Calculated properties

Task: estimate the RPBE//rev-vdW-DF2 result for the elementary step RuH(PF<sub>3</sub>)* + * → RuH* + PF<sub>3</sub>* on Al-terminated RuAl(100).
Answer: energy barrier for the surface reaction from the adsorbed initial state 1.75 eV

Task: estimate the HSE result for tetragonal P42/nmc Hf<sub>0.5</sub>Zr<sub>0.5</sub>O<sub>2</sub> with Ce substituting 6.25% of the cations (zero pressure, one Hf<sub>15</sub>Zr<sub>15</sub>Ce<sub>2</sub>O<sub>64</sub> SQS) (remark: not checked against measurements).
Answer: shortest cell edge in the pseudocubic setting 5.087 Å, second-longest pseudocubic lattice parameter 5.090 Å and length of the longest pseudocubic cell edge 5.212 Å

Q: What does PBEsol on rescaled r²SCAN geometries give for O<sub>i</sub> migration in tetragonal Ru<sub>2</sub>Al<sub>3</sub> (I4/mmm) (remark: not checked against measurements)?
A: The migration energy for three-dimensional diffusion excluding zero-point energy is 2.26 eV and the 3D diffusion barrier with r2SCAN zero-point correction is 2.24 eV.

Q: What does HSE give for H interstitial in amorphous InGaZnO<sub>4</sub> (remark: a learned potential made the glass; not checked against measurements; the RPA puts such levels lower in energy; some of its traps are shallow in r2SCAN, and may ionise in a larger cell)?
A: The standard deviation over samples of the +1/-1 transition level, between each charge's most stable site is 0.17 eV.

Task: estimate the scalar-relativistic Hartree-Fock result for the Cl + Zr system (two neutral atoms in free space) (for the lowest-energy unrestricted determinant found) (remark: unlike r2SCAN's).
Answer: N↑ − N↓ at 0.25 Å separation 3, N↑ − N↓ at 0.35 Å separation 3, N↑ − N↓ at 1 Å separation 5, N↑ − N↓ at 1.1 Å separation 5, N↑ − N↓ at 1.2 Å separation 5 and N↑ − N↓ at 2 Å separation 1

Q: What does r²SCAN + transition-state theory with r²SCAN vibrations give for the point defect V<sub>Si</sub> in hexagonal dipalladium silicide (P-62m) (remark: this method missed its lab check on diffusion in compounds; the barrier is too low for transition-state theory; the vibrations may not be converged with the k-points; the crystal distorts easily, so it may depend on the cell; may be far off, as the crystal is nearly unstable)?
A: The lg D of the migrating defect in the [001] direction (c axis), D in cm² s⁻¹, 300 °C is -3.2.

Q: What does HSE06 on r²SCAN geometries give for an O atom (bonded to 4 In; 3.56 Å from the defect) at an O vacancy (charge +2; the missing O was bonded to 3 In and 1 Zn; nearest metals In at 2.3 Å, In at 2.4 Å, In at 2.4 Å, Zn at 2.7 Å and Ga at 3.6 Å) in amorphous indium gallium zinc oxide with an atomic ratio of In:Ga:Zn = 4:1:1 (remark: such values missed their lab check; a learned potential made the glass; includes a lasting rearrangement of the glass)?
A: The oxygen-17 quadrupolar coupling C_Q is -0.87 MHz.

Q: What does HSE06-D3//r²SCAN+rVV10 give for CF<sub>2</sub> adsorbed on low-cristobalite SiO<sub>2</sub>(101) with a surface Si–CH<sub>3</sub> density of 4.9 nm⁻² (undissociated, 0.61 molecules/nm²) (remark: not checked against measurements; at best metastable, as a reacted form is lower in r2SCAN+rVV10)?
A: The E<sub>ad</sub> (negative values indicate attraction to the surface) is -0.14 eV.

Q: What does r²SCAN on r²SCAN+rVV10 geometries give for one Xe atom in sp²-hybridized amorphous BN (remark: not checked against measurements; the glass is a bond-switching model)?
A: The median permeation barrier over 5 cells (highest point on the lowest-barrier path through the glass, relative to the free gas) is 5.23 eV and the median diffusion barrier over 5 cells (highest point on the lowest-barrier path through the glass, relative to the lowest-energy site) is 4.89 eV.

Task: estimate the HSE result for a Si3≡C• dangling bond near the SiO<sub>2</sub>/4H-SiC polar-face interfaces, model 2 (0.9 Å from the SiO<sub>2</sub>/4H-SiC(000-1) C-face interface (interface 2), on the 4H-SiC side) (remark: one site in one model; this method missed its lab check).
Answer: Fermi contact term of the C-13 hyperfine interaction on the highest-spin-density atom, charge state 0 111.7 MHz

Q: What does r²SCAN+rVV10 give for interstitial N at the coincidence interface of Al-terminated θ-CuAl2(001) with two sheets of graphene (1.08 nm² per solute atom, 3:20 coincidence of surface unit cells, 15° in-plane rotation, strain in graphene of 3.5% and -0.4%) (remark: the same calculation in r2SCAN missed its lab check; an idealized interface, with no sites tried inside the graphene; may not be fully relaxed)?
A: The Rice-Wang ΔW<sub>sep</sub> per solute, solute retained on the cleaved CuAl<sub>2</sub> surface (< 0 embrittling) is -0.14 eV and the shift in the work of separation per unit interface area due to segregation, for cleavage leaving the solute on CuAl<sub>2</sub> is -0.02 J/m².

Q: What does rev-vdW-DF2 give for the elementary step SiHF* → SiH* + F* on the Ru/Si-terminated (110) surface of RuSi in the CsCl structure type (remark: the saddle has no imaginary mode on a rigid slab)?
A: The r(F···Si) of the scissile bond in the transition structure is 2.51 Å, the net atomic Bader charges summed over the adsorbate in the transition state is -0.32 e and the zero-point energy correction to the forward activation energy is -0.03 eV.

Task: estimate the r²SCAN ΔSCF on r²SCAN+rVV10 geometries result for an I atom (in I3Si; bonded to Si; one of 3 alike) of reacted SiI4 (split into I3Si (on Ru) and I (on Ru)) on Ru(0001) with one fcc-bound H atom per top-layer Ru atom (at a coverage of 0.99/nm²) (remark: its lab check passed, but had no case like this; other products may be lower).
Answer: BE(I 3d5/2) relative to the Fermi edge with single-line experimental calibration 619.22 eV

Task: estimate the PBE0-D3(BJ)//ωB97X-D3(BJ) result for the gas-phase ligand exchange Rh(acac)(cod) + AlH3 → RhH(cod) + AlH2(acac) (acac: acetylacetonate, cod: 1,5-cyclooctadiene) (remark: not checked against measurements; a lower saddle may exist).
Answer: H(TS) − ΣH(isolated starting reactants) at 298 K for step 2 of 2 on the singlet path -129.7 kJ mol⁻¹

Q: What does r²SCAN+rVV10 give for zinc- and tantalum-codoped wurtzite AlN, with 8.33% and 4.17% of cation sites occupied, respectively (0 GPa, one Al<sub>42</sub>Zn<sub>4</sub>Ta<sub>2</sub>N<sub>48</sub> quasirandom supercell, spatially uniform +P to −P switching through P6_3/mmc)?
A: The mean anion shift relative to the cation sublattice is 1.185 Å and the path-averaged effective charge of an anion is -2.96 e.

Q: What does r²SCAN+rVV10 give for octafluorocyclobutane adsorbed on W(110), with half a layer of O in threefold hollows (2×1) (undissociated, 0.88 molecules/nm²)?
A: The nearest nonbonded approach of adsorbate F to surface W is 3.41 Å.

Task: estimate the PBEsol + harmonic transition-state theory on rescaled r²SCAN geometries and vibrations result for O<sub>i</sub> migration in cubic IrAl (Pm-3m) (H<sub>2</sub>O/H<sub>2</sub> atmosphere at 1 bar per gas, treated as a dilute solid solution with no compound precipitation) (remark: not checked against measurements; the real crystal is probably full of vacancies, unlike this ideal one).
Answer: log₁₀[Φ/(atoms m⁻¹ s⁻¹)] at 100 °C -28.0, log₁₀[Φ/(atoms m⁻¹ s⁻¹)] at 400 °C -6.4 and log₁₀[Φ/(atoms m⁻¹ s⁻¹)] at 800 °C 3.7

Task: estimate the r²SCAN+rVV10 result for a suspended 6-cation-layer-thick TiO<sub>2</sub> membrane cut parallel to the (001) plane of anatase (I41/amd) (2×2 cell, with 3 × (O replaced by 2 F) on each face per 57 Å² cell) (remark: not checked against measurements).
Answer: tensile surface stress along the 7.55 Å in-plane lattice vector (compression negative) 0.95 N/m, surface stress in the in-plane direction orthogonal to the 7.55 Å edge of the surface cell (positive values tensile) -1.11 N/m and absolute off-diagonal component of the surface stress tensor, with one axis along the 7.55 Å cell edge 0.00 N/m

Q: What does r²SCAN give for Cu at the coincidence interface of Mo(001) with TiN(001) (most stable site, one solute atom per 0.79 nm², matched at 8:9 surface cells, rotated by 45°, TiN strained by -0.7% and -0.7%) (remark: an idealized interface, with no sites tried inside the TiN)?
A: The r<sub>min</sub>(Cu–Ti) measured from the solute is 2.55 Å, the r<sub>min</sub>(Cu–Mo) measured from the solute is 2.63 Å, the r<sub>min</sub>(Cu–N) measured from the solute is 3.40 Å, the Q<sub>Bader</sub>(Cu solute) is -0.76 e and the volume of the Voronoi polyhedron around the Cu solute is 15.1 Å3.

Task: estimate the DD-PBE0 result for hydrogen interstitial defect in amorphous In-Ga-Zn oxide of metal composition In:Ga:Zn = 1:2:1 (32 sampled electron trap sites, E<sub>F</sub> at the CBM) (remark: a learned potential made the glass).
Answer: site fraction with stable q = +1 56 % and site fraction with stable q = -1 44 %

Q: What does transition-state theory on rev-vdW-DF2//r²SCAN+rVV10 give for the reaction Si2H6(g) → Si2H5* + H* (dissociative adsorption) at the two atoms of one dimer (bare Ge and bare Ge) on H-terminated Ge(001)-(2×1) except at the reaction site (in-plane supercell area 2.56 nm²) (remark: r2SCAN+rVV10 missed its lab check on barriers)?
A: The log10 of the reaction rate per free site in s⁻¹ from the gas at 1 Torr and 300 °C is -0.1, the log10 of the reaction rate per free site in s⁻¹ from the gas at 1 Torr and 400 °C is 0.2, the log10 of the reaction rate per free site in s⁻¹ from the gas at 1 Torr and 500 °C is 0.4, the log10 of the rate coefficient in s⁻¹ for crossing the barrier out of the adsorbed state at 300 °C is 7.0, the log10 of the rate coefficient in s⁻¹ for crossing the barrier out of the adsorbed state at 400 °C is 7.7 and the log10 of the rate coefficient in s⁻¹ for crossing the barrier out of the adsorbed state at 500 °C is 8.3.

Q: What does LAK on r²SCAN geometries give for a Zn atom (bonded to 4 O; 3.93 Å from the defect) at interstitial H (charge -1; as H on metal; nearest metals Zn at 1.6 Å, Zn at 1.9 Å, In at 2.9 Å, Zn at 3.0 Å and Zn at 3.0 Å) in amorphous ternary oxide containing indium and zinc in a mole ratio of 1 to 3 (remark: such values missed their lab check; a learned potential made the glass; usually not the lowest form at this charge; the sign means little, as η is near 1)?
A: The ⁶⁷Zn C_Q is 22.3 MHz.

Q: What does rev-vdW-DF2//r²SCAN+rVV10 give for F adatom on Cl-terminated Si(100)-(2×1) (one Cl per dimer atom) (surface coverage 0.85 /nm²) (remark: not checked against measurements; a bond of the surface opens)?
A: The E<sub>ad</sub> (negative values indicate attraction to the surface) is -3.86 eV and the adsorption energy per half F<sub>2</sub> molecule consumed, free F<sub>2</sub> as reference is -2.69 eV.

Task: estimate the RPBE on rescaled r²SCAN geometries result for a free-standing 0.74 nm thick (111) film of cubic nickel monoaluminide (Pm-3m) (conduction along [1-21] at 300 K, ordered array of 7.1 hydrogen adatoms per nm² on the upper face of 9 atomic layers ending in aluminum on both sides) (remark: not checked against measurements).
Answer: G<sub>ball</sub>/W (ΔE<sub>F</sub> = -0.2 eV) 8.09 G₀/nm, G<sub>ball</sub>/W (ΔE<sub>F</sub> = -0.1 eV) 6.93 G₀/nm, G<sub>ball</sub>/W (ΔE<sub>F</sub> = +0.1 eV) 7.63 G₀/nm and G<sub>ball</sub>/W (ΔE<sub>F</sub> = +0.2 eV) 7.60 G₀/nm